Computed values

1. Mg2SiO4 [Fd-3m], -3.6% biaxial strain parallel to (001): PBEsol lowest optical phonon at the zone centre (negative if imaginary) 190.0 cm⁻¹, mean electronic relative permittivity 3.089, long-wavelength refractive index (mean over directions) 1.758, birefringence (extraordinary less ordinary index) 0.027 [experiment: unstrained Mg2SiO4 (forsterite, Pnma): size of the birefringence 0.035 (at 589 nm); unstrained Mg2SiO4 (olivine): refractive index 1.65 (at 589 nm, mean index)]